DFT results

crystal, functional, remark, result
interstitial H in amorphous In-Ga-Zn oxide (In:Ga:Zn = 2:3:1), HISS, "a learned potential made the glass; the activation energy is too high, to judge by measurements", standard deviation over samples of the long-range migration barrier from the deepest site (charge +1) 0.12 eV
interstitial H in amorphous InGaZnO4 (cooled at 270 K/ps), DFT-r2SCAN, "a learned potential made the glass; the activation energy is too high, to judge by measurements", standard deviation over samples of the long-range migration barrier from the deepest site (charge +1) 0.17 eV
oxygen vacancy (V_O) in amorphous indium gallium zinc oxide with In:Ga:Zn = 3:1:1, HISS, a learned potential made the glass; not checked against measurements, standard deviation over samples of the long-range migration barrier from the deepest site (charge +2) 0.34 eV
oxygen vacancy (V_O) in amorphous indium gallium zinc oxide with In:Ga:Zn = 5:1:6, HSE06 (relaxed in HSE06), a learned potential made the glass; not checked against measurements, standard deviation over samples of the long-range migration barrier from the deepest site (charge +2) 0.19 eV
interstitial hydrogen in amorphous indium zinc oxide (In:Zn = 1:1), HISS, "a learned potential made the glass; the activation energy is too high, to judge by measurements", standard deviation over samples of the long-range migration barrier from the deepest site (charge +1) 0.10 eV
oxygen vacancy (V_O) in amorphous indium gallium zinc oxide with In:Ga:Zn = 3:2:1, DFT-HSE06, a learned potential made the glass; not checked against measurements, standard deviation over samples of the long-range migration barrier from the deepest site (charge +2) 0.16 eV